Compound	Space group	Functional	Remark	Bulk modulus [GPa]
rhombohedral Au1 Mg2 Zn3	R-3m	PET-OMat-S (machine-learned potential)	-	74
monoclinic Bi2 Br3 I1 P2 Te4	Cm	HSE06+D3(BJ)	-	25
monoclinic Cu3 Ga1 O6 Sc2	C2/m	GGA-PBEsol	doubtful: it relaxed to a cell whose proportions differ from the given one's by over 8%	152
rhombohedral Bi1 In1 S2	R3m	r²SCAN	-	24
La2AuZnSi2	P-6m2	GGA-PBEsol	-	89
orthorhombic N2 Sc1 Zr2	Immm	MACE-MPA-0 (machine-learned potential)	-	141
hexagonal Ba1 Cu2	P6/mmm	HSE	-	35
hexagonal Ga1 Ge1 La1	P6/mmm	MACE-MPA-0 (machine-learned potential)	-	67
cubic Mo1 V1	Pm-3m	GGA-PBEsol	-	244
tetragonal Au2 Cu1 Pd5	I4/mmm	EAM (force field)	-	176
monoclinic Bi3 Sb1 Sc6 Te2	C2	PET-OMat-S (machine-learned potential)	-	58
rhombohedral Ba1 Bi1 Ca1 O6 Ta1	R3	GGA-PBEsol	-	118
cubic Cr1 Cu3 Se4	P-43m	MACE-MPA-0 (machine-learned potential)	-	24
K6Cu2IBr3	C2	PET-MAD-S 1.6 (machine-learned potential)	-	12
orthorhombic Al1 In2 La3 Y3 Zn3	Imm2	MACE-MPA-0 (machine-learned potential)	-	52
YAlF6	Fm-3m	SevenNet-0 (machine-learned potential)	-	94